Computed values

When an isolated pair of neutral Mg and In atoms (lowest electronic state found, relative to the separate atoms) is calculated with scalar-relativistic ωB97M-V (remark: not checked against measurements), the pair potential V(r) at r = 1.8 Å is 5.920 eV, the pair potential V(r) at r = 2 Å is 2.996 eV, the pair potential V(r) at r = 2.2 Å is 1.369 eV, the pair potential V(r) at r = 2.4 Å is 0.489 eV, the pair potential V(r) at r = 2.6 Å is 0.041 eV and the pair potential V(r) at r = 2.8 Å is -0.165 eV.

We ran scalar-relativistic MP2 on the chlorine–antimony neutral-atom pair in isolation (lowest state found, E(AB) − E(A) − E(B)) (remark: not checked against measurements) and found that its pair potential V(r) at r = 0.9 Å is 219.0 eV, its pair potential V(r) at r = 1 Å is 145.7 eV, its pair potential V(r) at r = 1.1 Å is 98.66 eV, its pair potential V(r) at r = 1.2 Å is 66.69 eV, its pair potential V(r) at r = 1.3 Å is 44.26 eV and its pair potential V(r) at r = 1.4 Å is 28.49 eV.

We ran scalar-relativistic PBE0 on the sodium–phosphorus neutral-atom pair in isolation (lowest state found, E(AB) − E(A) − E(B)) (remark: not checked against measurements) and found that its pair potential V(r) at r = 0.8 Å is 96.87 eV, its pair potential V(r) at r = 0.9 Å is 61.02 eV, its pair potential V(r) at r = 1 Å is 40.12 eV, its pair potential V(r) at r = 1.1 Å is 27.40 eV, its pair potential V(r) at r = 1.2 Å is 19.31 eV and its pair potential V(r) at r = 1.3 Å is 13.93 eV.

We ran scalar-relativistic LDA on the hydrogen–cobalt neutral-atom pair in isolation (lowest state found, E(AB) − E(A) − E(B)) (remark: not checked against measurements) and found that its pair potential V(r) at r = 1.2 Å is -2.340 eV.